Calculated properties

Formula & Method & Remark & Enthalpy barrier at 298 K with respect to the free reactants on the singlet potential energy surface [kJ/mol] \\
\hline
gas-phase insertion NbH3Cp2 + SiCl2 → NbH2(SiHCl2)Cp2 & PW6B95-D3(BJ)//ωB97X-D3(BJ) & the same calculation in ωB97M-V missed its lab check on activation energies & -54.5 \\
gas-phase reaction ZrF4 + HBr → ZrBrF3 + HF & CCSD(T)//ωB97X-D3(BJ) & the same calculation in ωB97M-V missed its lab check on activation energies; the saddle lies below the separated products; its basis overbinds saddles with such heavy atoms, so the barrier is probably too low & 14.0 \\